Simulation summary

formula, symmetry, theory, formation energy [eV atom⁻¹]
CoPtNiSi3, R3m, r²SCAN+rVV10, -0.33